InGaZnO4 quenched into the amorphous state at 270 K ps⁻¹, Zn atom (bonded to 4 O; 3.96 Å from the defect) at interstitial H (charge +1; as a hydroxyl; nearest metals Zn at 2.5 Å, Ga at 2.6 Å, In at 2.6 Å, Zn at 2.9 Å and In at 3.1 Å) by LAK on r2SCAN geometries (remark: such values missed their lab check; a learned potential made the glass; the sign means little, as η is near 1) → QCC C_Q for Zn-67 -27.0 MHz
gallium zinc oxide (amorphous, 1 Ga per 1 Zn), Zn atom (bonded to 3 O; to 4 O without the defect; 2.50 Å from the defect) at an O vacancy (charge 0; the missing O was bonded to 1 Ga and 3 Zn; nearest metals Ga at 1.6 Å, Zn at 1.8 Å, Zn at 2.5 Å, Zn at 2.7 Å and Ga at 3.6 Å) by HSE06 on r2SCAN geometries (remark: such values missed their lab check; a learned potential made the glass) → QCC C_Q for Zn-67 46.8 MHz
amorphous Ga-Zn oxide (Ga:Zn = 1:5), Zn atom (bonded to 4 O; 3.64 Å from the defect) at an O vacancy holding two H (charge 0; as two H on metals; the missing O was bonded to 2 Ga and 1 Zn; nearest metals Ga at 1.7 Å, Zn at 1.9 Å, Ga at 2.9 Å, Zn at 3.4 Å and Zn at 3.6 Å) by LAK on r2SCAN geometries (remark: such values missed their lab check; a learned potential made the glass; includes a lasting rearrangement of the glass) → QCC C_Q for Zn-67 -18.4 MHz
indium zinc oxide (amorphous, 1 In per 3 Zn), Zn atom (bonded to 4 O at 1.93 to 2.12 Å), defect-free, quenched sample 2 by r2SCAN with semicore states (remark: such values missed their lab check; a learned potential made the glass) → QCC C_Q for Zn-67 26.4 MHz